Computed values

Within PET-OMat, harmonic (on a structure that the potential relaxed and DFT didn't), HfCrRbF₇ (Cm) (element: Cr) is found to have a wavenumber of the lowest-lying q = 0 optical phonon computed with an ML potential (negative for an unstable mode) of 20 cm-1, a MLIP highest zone-center phonon frequency without the non-analytical correction of 628 cm-1, a lowest phonon frequency at cell-doubling wavevectors from a machine-learning potential (negative if imaginary) of 16 cm-1, a largest imaginary phonon frequency from a machine-learning potential (given as negative, 0 if none) of 0 cm-1, a highest phonon frequency from a machine-learned interatomic potential of 629 cm-1 and a mean phonon frequency ⟨ω⟩ (MLIP) of 238 cm-1. Within PET-MAD, harmonic (on a structure that the potential relaxed and DFT didn't), Mg3Zr2N3 (I4/mmm) is found to have a wavenumber of the lowest-lying q = 0 optical phonon computed with an ML potential (negative for an unstable mode) of 120 cm-1, a MLIP highest zone-center phonon frequency without the non-analytical correction of 582 cm-1, a lowest phonon frequency at cell-doubling wavevectors from a machine-learning potential (negative if imaginary) of 54 cm-1, a largest imaginary phonon frequency from a machine-learning potential (given as negative, 0 if none) of 0 cm-1, a highest phonon frequency from a machine-learned interatomic potential of 623 cm-1 and a mean phonon frequency ⟨ω⟩ (MLIP) of 310 cm-1.